DFT results

Q: What does rVV10 give for Ga2InTe2Se (#8)?
A: The electron effective mass m* is 0.13 m0.

Task: estimate the PBEsol+SOC result for CaNaP (#129).
Answer: electron effective mass m* 0.24 m0

Task: estimate the r2SCAN result for BiHgKF6 (#174) (remark: doubtful).
Answer: electron effective mass m* 2.29 m0

Task: estimate the optPBE-vdW result for InScAg2Br6 (#146) (remark: doubtful).
Answer: electron effective mass m* 1.37 m0

Task: estimate the PBEsol result for CaCs2Te2 (#72).
Answer: electron effective mass m* 0.29 m0

Task: estimate the r2SCAN result for BaCa3O4 (P4/mmm) (remark: doubtful).
Answer: electron effective mass m* 0.55 m0

Task: estimate the r2SCAN result for Li2KAs (#160).
Answer: electron effective mass m* 0.22 m0

Q: What does PBEsol give for Al5N2PAs2 (#8) (remark: doubtful)?
A: The electron effective mass m* is 0.36 m0.